## Al<sub>3</sub>GaTi<sub>2</sub>O<sub>10</sub> (Cm, #8)
hybrid DFT (HSE06) results
remark: doubtful: it includes the strain energy of another functional's geometry
energy of mixing from Al2TiO5 and Ga2TiO5 in the Cmcm structure: 4.768 meV/atom